Within LDA on r2SCAN+rVV10 geometries, a shorted capacitor of polar (Pca21) Hf0.5Zr0.5O2 (111) between Ru(0001) electrodes (6 cation planes thick, ordered alloy, hcp Ru strained to fit the film, abrupt single-domain model, polarization counted from cubic fluorite, with Sr in place of all the outermost cations and 1 O removed for each outermost cation at its top interface, polarized toward the top interface) (remark: not checked against measurements; rough, as the potential in the film isn't linear) is found to have an Ez in the film (+z along the out-of-plane polarization) of 6.5 MV/cm.
a shorted capacitor of wurtzite AlN (0001) between Al(111) electrodes (12 cation planes thick, fcc Al strained to fit the film, abrupt single-domain model) was studied in TASK on r2SCAN+rVV10 geometries (remark: not checked against measurements; an electrode reconstructed), where its Ez in the film (+z along the out-of-plane polarization) equals 0.6 MV/cm.
an MFM capacitor at V = 0 (film: Pca21 ZrO2 (001), both electrodes: W (110)) (8 cation planes thick, bcc W strained to fit the film, abrupt single-domain model, polarization counted from cubic fluorite, with 1/2 O removed for each outermost cation at its top interface, polarized toward the top interface) was studied in RPBE on r2SCAN+rVV10 geometries (remark: not checked against measurements), where its Ez in the film (+z along the out-of-plane polarization) equals -0.9 MV/cm.
a shorted capacitor of polar (Pca21) Hf0.5Zr0.5O2 (001) between Mo(110) electrodes (8 cation planes thick, ordered alloy, bcc Mo strained to fit the film, abrupt single-domain model, polarization counted from cubic fluorite, with 1/2 O added and 1/2 H added for each outermost cation at its top interface, polarized away from the top interface) was studied in TASK on r2SCAN+rVV10 geometries (remark: not checked against measurements), where its Ez in the film (+z along the out-of-plane polarization) equals -1.8 MV/cm.
Within r2SCAN+rVV10, the LaNiO3(001)/Pca2_1-Hf0.5Zr0.5O2(001)/LaNiO3(001) heterostructure in short circuit with LaO electrode termination at both interfaces (8 cation planes thick, ordered alloy, cubic perovskite LaNiO3 strained to fit the film, abrupt single-domain model, polarization counted from cubic fluorite) (remark: not checked against measurements; the electrode is strained by up to 6.2%; an electrode reconstructed) is found to have an Ez in the film (+z along the out-of-plane polarization) of -2.1 MV/cm.
Within LDA on r2SCAN+rVV10 geometries, a shorted parallel-plate capacitor made of (0001)-oriented WZ Zn0.67Mg0.33O and (111)-oriented, zirconium-terminated ZrN electrodes (8 cation planes across the film, ordered cation sublattice with zigzag chains of the minority species, film's in-plane lattice imposed on NaCl-type ZrN, no domain walls) (remark: not checked against measurements; an interface reacted; carriers spilled into the film in r2SCAN+rVV10, so barriers and fields reflect a pinned band edge, not the interface) is found to have an Ez in the film (+z along the out-of-plane polarization) of -3.3 MV/cm.
a shorted capacitor of wurtzite AlN (0001) between Ru(0001) electrodes (8 cation planes thick, hcp Ru strained to fit the film, abrupt single-domain model, with 2/3 N added for each outermost cation at its top interface, polarized toward the top interface) was studied in RPBE on r2SCAN+rVV10 geometries (remark: not checked against measurements), where its Ez in the film (+z along the out-of-plane polarization) equals -0.3 MV/cm.
Within r2SCAN+rVV10, a short-circuited metal-insulator-metal stack (metal: Pd(001), insulator: wurtzite AlN(0001)) (8 cation planes in the film, lattice mismatch taken up by straining the fcc palladium, sharp-interface monodomain model) (remark: not checked against measurements) is found to have an Ez in the film (+z along the out-of-plane polarization) of -2.7 MV/cm.
a shorted capacitor of polar (Pca21) ZrO2 (001) between Ni-ended NiSi2(001) electrodes (8 cation planes thick, fluorite-type NiSi2 strained to fit the film, abrupt single-domain model, polarization counted from cubic fluorite) was studied in self-consistent HSE06 on r2SCAN+rVV10 geometries (remark: not checked against measurements; the electrode is strained by up to 5.8%; sensitive to the k-mesh; a hybrid is unreliable in the metal), where its Ez in the film (+z along the out-of-plane polarization) equals 2.0 MV/cm.
Within PBEsol on r2SCAN+rVV10 geometries, a shorted capacitor of polar (Pca21) ZrO2 (001) between SrO-ended SrVO3(001) electrodes (8 cation planes thick, cubic perovskite SrVO3 strained to fit the film, abrupt single-domain model, polarization counted from cubic fluorite) (remark: not checked against measurements; the electrode is strained by up to 6.3%; sensitive to spin) is found to have an Ez in the film (+z along the out-of-plane polarization) of 3.3 MV/cm.
Within TASK on r2SCAN+rVV10 geometries, a polar orthorhombic Hf0.5Zr0.5O2(111) thin film (space group Pca2_1) with rhodium (111) top and bottom electrodes shorted together (6 cation planes thick, ordered alloy, fcc Rh strained to fit the film, abrupt single-domain model, polarization counted from cubic fluorite, with 1 O removed for each outermost cation at its top interface, polarized toward the top interface) (remark: not checked against measurements) is found to have an Ez in the film (+z along the out-of-plane polarization) of -4.6 MV/cm.
a shorted Al0.86Sc0.14N thin-film capacitor (wurtzite structure, (0001) orientation) with MoN(0001) electrodes terminated by nitrogen (8-cation-layer monodomain film, minority cations ordered in zigzag chains, sharp interfaces, NiAs-structure MoN electrodes strained to the film lattice) was studied in LDA on r2SCAN+rVV10 geometries (remark: not checked against measurements; an electrode reconstructed; sensitive to spin), where its Ez in the film (+z along the out-of-plane polarization) equals 3.8 MV/cm.
Within r2SCAN+rVV10, an MFM capacitor at V = 0 (film: Pca21 ZrO2 (111), both electrodes: Ru (0001)) (6 cation planes thick, hcp Ru strained to fit the film, abrupt single-domain model, polarization counted from cubic fluorite, with 1 O added for each outermost cation at its top interface, polarized away from the top interface) (remark: not checked against measurements) is found to have an Ez in the film (+z along the out-of-plane polarization) of -3.8 MV/cm.
a shorted capacitor of tetragonal (P4mm) BaTiO3 (001) on SrO-ended SrRuO3(001) and under Au(001) (17 cation planes thick, ending in TiO2, cubic perovskite SrRuO3 and fcc Au strained to fit the film, abrupt single-domain model, polarized away from the top interface) was studied in TASK on r2SCAN+rVV10 geometries (remark: not checked against measurements; sensitive to the k-mesh; a band edge is near the Fermi level in r2SCAN+rVV10, so carriers may spill into the film), where its Ez in the film (+z along the out-of-plane polarization) equals -0.1 MV/cm.
a shorted capacitor of polar (Pca21) Hf0.5Zr0.5O2 (001) between W(110) electrodes (8 cation planes thick, ordered alloy, bcc W strained to fit the film, abrupt single-domain model, polarization counted from cubic fluorite, with Sc in place of all the outermost cations and 1/2 O removed for each outermost cation at its top interface, polarized away from the top interface) was studied in TASK on r2SCAN+rVV10 geometries (remark: not checked against measurements), where its Ez in the film (+z along the out-of-plane polarization) equals -2.0 MV/cm.
Within PBEsol on r2SCAN+rVV10 geometries, a short-circuited metal-insulator-metal stack (metal: Nb(111), insulator: wurtzite AlN(0001)) (8 cation monolayers, single-domain state, abrupt contacts to body-centred cubic Nb strained onto the film) (remark: not checked against measurements; an electrode reconstructed) is found to have an Ez in the film (+z along the out-of-plane polarization) of 1.1 MV/cm.
a shorted capacitor of polar (Pca21) Hf0.5Zr0.5O2 (001) between O-ended IrO2(100) electrodes (8 cation planes thick, ordered alloy, rutile IrO2 strained to fit the film, abrupt single-domain model, polarization counted from cubic fluorite, with 1/2 N added for each outermost cation at its top interface, polarized away from the top interface) was studied in r2SCAN+rVV10 (remark: not checked against measurements; an electrode reconstructed), where its Ez in the film (+z along the out-of-plane polarization) equals -7.7 MV/cm.
a (100)-oriented tetragonal ZrO2 film (P42/nmc) sandwiched between short-circuited nitrogen-terminated TiN(111) electrodes (8 cation planes, film clamped to the polar phase's lattice, pseudocubic indices, fourfold axis in-plane along the polar phase's long axis, rock-salt TiN strained to the film, abrupt single-domain model) was studied in r2SCAN+rVV10 (remark: not checked against measurements; an electrode reconstructed), where its magnitude of E⊥ in the film equals 0.0 MV/cm.
Within r2SCAN+rVV10, a shorted parallel-plate capacitor made of (0001)-oriented WZ Al0.86Sc0.14N and (111)-oriented, niobium-terminated NbN electrodes (8 cation layers thick, ordered alloy with minority cations in zigzag chains, rock-salt NbN strained to match the film, abrupt interfaces, single domain) (remark: not checked against measurements) is found to have an Ez in the film (+z along the out-of-plane polarization) of 5.9 MV/cm.
Within RPBE on r2SCAN+rVV10 geometries, a ferroelectric o-phase (Pca21) Hf0.5Zr0.5O2 (001) layer between two grounded Ti-terminated TiN (111) contacts (8 cation planes thick, ordered alloy, rock-salt TiN strained to fit the film, abrupt single-domain model, polarization counted from cubic fluorite, with Sc in place of all the outermost cations and 1/2 O removed for each outermost cation at its top interface, polarized away from the top interface) (remark: not checked against measurements; the film became distorted at an interface) is found to have an Ez in the film (+z along the out-of-plane polarization) of -8.7 MV/cm.
a polar tetragonal (P4mm) BaTiO3(001) slab between the (001) faces of two short-circuited aluminum electrodes (16 cation planes thick, ending in TiO2 below and BaO above, fcc Al strained to fit the film, started as one domain, polarized toward the top interface, polarity named as it started) was studied in PBEsol on r2SCAN+rVV10 geometries (remark: not checked against measurements; the film split into two opposed domains, so its polarization and field are only means; an electrode reconstructed; carriers spilled into the film in r2SCAN+rVV10, so barriers and fields reflect a pinned band edge, not the interface; rough, as the potential in the film isn't linear), where its Ez in the film (+z along the out-of-plane polarization) equals -1.3 MV/cm.
Within PBEsol on r2SCAN+rVV10 geometries, a ferroelectric o-phase (Pca21) HfO2 (001) layer between two grounded W-terminated WN (0001) contacts (sharp-interface monodomain model, 8 cation planes, WN (NiAs prototype) strained to the film's in-plane cell, cubic fluorite reference for P) (remark: not checked against measurements; the electrode is strained by up to 6.7%) is found to have an Ez in the film (+z along the out-of-plane polarization) of 2.7 MV/cm.
Within TASK on r2SCAN+rVV10 geometries, a RuAl/Hf0.5Zr0.5O2/RuAl capacitor (polar Pca2_1 (001) film, (110) electrodes, short-circuited) (8 cation planes thick, ordered alloy, CsCl-type RuAl strained to fit the film, abrupt single-domain model, polarization counted from cubic fluorite, with 1/2 O removed for each outermost cation at its top interface, polarized toward the top interface) (remark: not checked against measurements) is found to have an Ez in the film (+z along the out-of-plane polarization) of -0.2 MV/cm.
Within LDA on r2SCAN+rVV10 geometries, a polar tetragonal (P4mm) PbTiO3(001) slab between the (001) faces of two short-circuited platinum electrodes (thickness 17 cation planes, TiO2 ends, fcc Pt electrodes strained to the ferroelectric, ideal sharp monodomain model, complete Al replacement of the top interface's outermost cations, P pointing toward the top interface) (remark: not checked against measurements; carriers spilled into the film in r2SCAN+rVV10, so barriers and fields reflect a pinned band edge, not the interface) is found to have an Ez in the film (+z along the out-of-plane polarization) of -2.2 MV/cm.